Crystal & Space group & System & Theory & Mean atomic volume [Å3/atom] \\
\hline
Cu$_4$Sn$_2$Sr & I4/mcm & - & hybrid DFT (HSE06) & 18.9 \\
AsCl$_3$ & R-3 & pressurized to 3 GPa & r2SCAN+D3(BJ) & 24.0 \\